formation of COOH* and H* from HCOOH* on the Ru(0001) slab with EtCp preadsorbed at a surface density of 1.3 nm⁻², supercell area of 1.59 nm²; RPBE//rev-vdW-DF2 (remark: the clean surface's cell may differ in width); energy of the transition state less that on the clean surface, both relative to the gas 0.13 eV
reaction Rh(cod)(Cp)* → Rh(cod)* + (Cp)* on Rh(111) precovered with 10.2 H per nm², 1.57 nm² cell, cod: 1,5-cyclooctadiene; RPBE//rev-vdW-DF2 (remark: the clean surface's value is doubtful; the saddle is mainly another motion than the bond's breaking); energy of the transition state less that on the clean surface, both relative to the gas 0.44 eV
splitting of adsorbed H2O into adsorbed OH and one hydrogen adatom on Si-terminated CoSi2(111) with silicon predeposited at an areal density of 16.1 atoms/nm², supercell area of 1.12 nm²; r²SCAN+rVV10//rev-vdW-DF2 (remark: the same calculation in rev-vdW-DF2 missed its lab check on clean surfaces' barriers; it binds differently on the clean surface); energy of the transition state less that on the clean surface, both relative to the gas 0.02 eV
reaction Ir(acac)3* → Ir(acac)2* + acac* on Ir(111) precovered with 1.9 acac per nm², 1.61 nm² cell, acac: acetylacetonate; rev-vdW-DF2 (remark: this method missed its lab check on clean surfaces' barriers; the barrier may be too high, as the path starts above the reactants' lowest state; the clean surface was searched harder than the layer; DFT didn't follow the whole path; it binds differently on the clean surface; the clean surface's value is doubtful); energy of the transition state less that on the clean surface, both relative to the gas 1.82 eV
reaction AlH3(N(CH3)3)* → AlH3* + N(CH3)3* on Al/Ni-terminated NiAl(110) precovered with 12.8 Al per nm², supercell area of 0.94 nm²; optB88-vdW//rev-vdW-DF2 (remark: the same calculation in rev-vdW-DF2 missed its lab check on clean surfaces' barriers; only an estimate, as no saddle converged; the clean surface's value is doubtful); energy of the transition state less that on the clean surface, both relative to the gas 0.49 eV
Si3H8* dissociation into SiH3SiHSiH3* and H* on Si-terminated C54 TiSi2(111) with 8.8 Si adatoms per nm², supercell area of 1.36 nm²; RPBE//rev-vdW-DF2 (remark: the clean surface was searched harder than the layer; it binds differently on the clean surface; the clean surface's value is doubtful); energy of the transition state less that on the clean surface, both relative to the gas 0.99 eV
decomposition of SiH2I2* to SiHI2* + H* over silicon-terminated tetragonal MoSi2(112) with preadsorbed oxygen (12.1 atoms/nm²), supercell area of 1.24 nm²; RPBE//rev-vdW-DF2 (remark: the layer has a lower arrangement that the search missed; the surface itself rearranges; may include a further rebuilding of the surface; it binds differently on the clean surface); energy of the transition state less that on the clean surface, both relative to the gas 1.18 eV
the reaction NH3* → NH2* + H* on Mo(110) precovered with 1.7 C6H6 per nm², 1.75 nm² cell; optB88-vdW//rev-vdW-DF2 (remark: the same calculation in rev-vdW-DF2 missed its lab check on clean surfaces' barriers; the clean surface's cell may differ in width); energy of the transition state less that on the clean surface, both relative to the gas 0.15 eV
reaction Ni(CH2CHCH2)(Cp)* → Ni(cyclo[CCHCHCHCH])(CH2CHCH2)* + H* on Si-terminated NiSi2(111) precovered with 5.2 I per nm², supercell area of 1.15 nm²; optB88-vdW//rev-vdW-DF2 (remark: the same calculation in rev-vdW-DF2 missed its lab check on clean surfaces' barriers; the surface itself rearranges; DFT didn't follow the whole path; it binds differently on the clean surface); energy of the transition state less that on the clean surface, both relative to the gas 1.88 eV
reaction Cu(hfac)2* → Cu(CF3C(O)CC(CF3)O)(hfac)* + H* on Al-terminated θ-CuAl2(001) precovered with 21.9 Cu per nm², 1.83 nm² cell, hfac: hexafluoroacetylacetonate; optB88-vdW//rev-vdW-DF2 (remark: the same calculation in rev-vdW-DF2 missed its lab check on clean surfaces' barriers; the surface itself rearranges; counts from the reactant's rearranged layer; the layer is metastable; it binds differently on the clean surface); energy of the transition state less that on the clean surface, both relative to the gas 2.46 eV
reaction Al(N(CH3)2)3* → Al(N(CH3)2)2* + N(CH3)2* on Al/Rh-terminated RhAl(110) precovered with 12.4 F per nm², supercell area of 1.77 nm²; RPBE//rev-vdW-DF2 (remark: the layer has a lower arrangement that the search missed; the surface itself rearranges; the layer rearranges into a lower form than its reference; may include a further rebuilding of the surface; it binds differently on the clean surface); energy of the transition state less that on the clean surface, both relative to the gas 0.23 eV
reaction Ta((CH3)3CN)(N(CH3)2)3* → Ta((CH3)3CN)(CH3NCH2)(N(CH3)2)2* + H* on Al-terminated Al3Ta(110) precovered with 15.1 H per nm², supercell area of 1.86 nm²; RPBE//rev-vdW-DF2 (remark: it binds differently on the clean surface); energy of the transition state less that on the clean surface, both relative to the gas 1.12 eV